Calculated properties

1. NiAl5 in C2/m, (100) surface, 13.3 Å film: PBEsol surface energy 0.9 J/m2